| compound | space group | case | theory | remark | result |
|---|---|---|---|---|---|
| CuAl0.233Rh0.767O2 | R-3m | random alloy | HSE06 | - | calculated band-gap energy (incl. SOC) 2.55 eV |
| beryllium selenide(110) surface | P4₂/mnm, No. 136 | a half-occupied layer of Be₂Se₂ termination above Be | r²SCAN | - | outward relaxation of surface Be atoms relative to the slab center -0.61 Å; outward relaxation of surface Se atoms relative to the slab center -0.01 Å |
| PdTiO4 | I41md | Ni on Ti's site | r2SCAN with HSE06 band edges | further charges may be stable | emission FWHM at 300 K for hole capture in charge state -1 0.37 eV |
| MgScGaO₄ | Imma, No. 74 | N-on-O substitution (NO), 8i site, fractional coordinates 0.24, 0.25, 0.0, growth regime where this defect forms most readily | r2SCAN with HSE06 band edges | - | defect formation energy at mid-gap 2.81 eV |
| Sr₂Pd₃CuSn₄(001) surface | P4̄m2, No. 115 | Sr termination above Sn | r²SCAN | - | E_vac − EF 1.97 eV |
| TiSi2O6 | C2/c | O vacancy, site 8f at 0.14 0.49 0.96 | r2SCAN with HSE06 band edges | - | emission FWHM at 300 K for hole capture in charge state +1 0.73 eV |
| SiSeS | C2/m | P on Si's site | r2SCAN+rVV10 with HSE06 band edges | - | 0–0 transition energy for electron capture starting from charge state +1 1.62 eV; lattice reorganization energy λ (e⁻ capture, initial q = +1) 0.45 eV; avg. phonon energy (e⁻ capture at q = +1) 35 meV; Huang–Rhys factor (lower bound) for electron capture in the +1 charge state 12.8; classical barrier height Eb for radiationless electron capture at defect charge +1 0.77 eV; luminescence peak if a centre of charge +1 captures an electron radiatively 1.17 eV |
| silver tetrafluoroaurate | I4/mcm, No. 140 | vacant Au site (VAu), optimal growth conditions for forming the defect | r2SCAN with HSE06 band edges | further charges may be stable | formation energy at the VBM for charge state +1 1.29 eV; formation energy at the VBM for charge state 0 1.55 eV; formation energy at the VBM for charge state -1 2.97 eV; formation energy at the VBM for charge state -2 5.02 eV; formation energy at the VBM for charge state -3 7.70 eV |
| monoclinic zirconium dioxide | P2₁/c, No. 14 | vacant Zr site (VZr) | HSE06 | the host may rearrange around v_Zr(0); v_Zr can rearrange into a lower defect; shallow levels aren't counted | highest thermodynamically stable charge state 0 e |
| hexagonal La2O3 | P-3m1 | Ge on La's site next to Y on La's site | r²SCAN | Ge_La–Y_La(-1) has rearranged away from the named sites; the host may rearrange around Ge_La–Y_La(-1) | pairing energy for Ge_La⁻¹ + Y_La⁰ ⇌ (Ge_La–Y_La)⁻¹ (> 0 is attractive) 0.07 eV |
| Mn₃FeSi₄(101̄1) surface | R3, No. 146 | Fe termination above Si and, on the other side, MnSi termination above MnSi and Mn | r²SCAN | - | avg. surface energy γs 1.90 J/m2; mean direction-averaged surface stress (tensile positive) 1.6 N/m |
| BaZn2Si2O7 | Cmcm | (111) surface, ending in Ba over 2 O, from the bulk band edges | r²SCAN | - | conduction band minimum below the vacuum level 1.73 eV |